First-principles data

[ωB97M-V/SMD//B3LYP-D4 with no outer waters] C₃H₇NO₂S in water, singlet, protonated at amine N and thiol S; ligand, in any protonation state: L-cysteinate: IAO charge on the most negative donor atom = -0.75 e, intrinsic atomic orbital (IAO) charge of the most positive hydrogen = 0.388 e
[r²SCAN] α-quartz SiO2 (P3221), interstitial H, net spin 1 μB at charge 0 and 0 μB at charge -1 (remark: one charge is never the lowest (negative U); such values missed their lab check): emission linewidth at 0 K for hole capture by the -1 charge state = 0.67 eV
[PBEsol ΔSCF on r2SCAN+rVV10 geometries] β-Si₃N₄ (0001) with surface densities of 6.0 nm⁻² for NH₂ and 6.0 nm⁻² for NH, N atom (in F5H5HfN3W; bonded to 2 H and Hf) of the adsorbed product of the step Hf-N-H* + WF6 → Hf-N-WF5* + HF (earlier: HfCl4 binds at N-H and loses Cl as HCl, then NH3 replaces the grafted group's Cl with NH2, releasing HCl (three times)), coverage 0.67 × 10¹⁴ cm⁻² (remark: not checked against measurements; the product may have lower forms): N 1s chemical shift referenced to the nitrogen atom bonded to 3 H in the free NH₃ molecule = -4.39 eV
[ωB97X-D3(BJ)] gaseous RuBr2, name: ruthenium dibromide: harm. freq. (mode 1/4, ascending) = 44 cm^-1, harm. freq. (mode 2/4, ascending) = 45 cm^-1, harm. freq. (mode 3/4, ascending) = 226 cm^-1, harm. freq. (mode 4/4, ascending) = 335 cm^-1
[LDA] ZrO₂ in the tetragonal P42/nmc structure with Mn replacing 9.38% of the cations, charge-balanced by vacancies on 4.69% of the O sites, 0 GPa, Zr₂₉Mn₃O₆₁ quasirandom supercell, single configuration (remark: not checked against measurements; an electronic state is unsure): smallest pseudocubic lattice constant = 5.027 Å, length of the middle pseudocubic axis = 5.028 Å, maximum pseudocubic lattice parameter = 5.074 Å
[ωB97M-V with measured sublimation enthalpies] reaction Ru(dmpd)2(g) + 9 H2(g) → Ru(s) + 4 C2H4(g) + 6 CH4(g), dmpd: 2,4-dimethylpentadienyl (remark: this method missed its lab check): enthalpy change of the reaction at 298 K = -4.68 eV
[transition-state theory on HSE06-D3(BJ)//r2SCAN+rVV10 with a ωB97M-V cluster correction] hydrogen-passivated silicon (110) surface outside the reaction site, reaction Si2H6(g) → SiH3* + SiH3* (dissociative adsorption; SiH3 goes to the Ge atom and SiH3 to the Si atom) at two bonded surface atoms (bare Si and bare Ge), 1.25 nm² surface cell (remark: r2SCAN+rVV10 missed its lab check on barriers): log10(rate/s⁻¹) per free site from the gas at 1 Torr, 400 °C = -0.3, log10(rate/s⁻¹) per free site from the gas at 1 Torr, 600 °C = 0.1, log10(rate/s⁻¹) per free site from the gas at 1 Torr, 800 °C = 0.4, log10(rate/s⁻¹) per free site from the gas at 1 Torr, 1000 °C = 0.7, log₁₀ of the first-order rate constant for reaction from the adsorbed state, in s⁻¹, at 400 °C = 6.9, log₁₀ of the first-order rate constant for reaction from the adsorbed state, in s⁻¹, at 600 °C = 8.0
[optB88-vdW//rev-vdW-DF2] splitting of surface-bound AlH(acac) into AlH* and acac* at Cu(111), acac: acetylacetonate (remark: this method puts whole depositions too far uphill): ΔE of reaction with adsorbates at infinite separation = 2.04 eV
[r2SCAN with semicore states] amorphous Ga-Zn oxide (Ga:Zn = 2:1), O atom (bonded to 2 Ga and 2 Zn at 1.90 to 2.09 Å), defect-free, quenched sample 1 (remark: such values missed their lab check; a learned potential made the glass): NQCC C_Q for ¹⁷O = 3.03 MHz
[rev-vdW-DF2] cyclo[CCHCHCHCH] adsorbed on Al/Sc-terminated Al3Sc(111) precovered with 13.8 Al per nm², surface cell area 1.16 nm²: net Bader charge of the adsorbate = -1.51 e, adsorption-induced work function shift Δφ = -0.25 eV, ω_max of the adsorbate (harmonic) = 3125 cm^-1
[RPBE on r2SCAN geometries] titanium silicide TiSi₂ (Fddd), In at an interstitial site (Inᵢ) (remark: not checked against measurements; it pushes an atom of Si off its site): dissolution energy of In, referenced to bulk In = 3.93 eV
[harmonic transition-state theory on optB88-vdW//rev-vdW-DF2] decomposition of chemisorbed or physisorbed CHNH to surface-bound HCN and H on Si/Ti-terminated Ti₅Si₃(0001) (remark: the same calculation in rev-vdW-DF2 missed its lab check on barriers; the program warned about an electronic state): lg(k_fwd/s⁻¹) at 200 °C = 6.2, lg(k_fwd/s⁻¹) at 300 °C = 7.5, lg(k_fwd/s⁻¹) at 400 °C = 8.3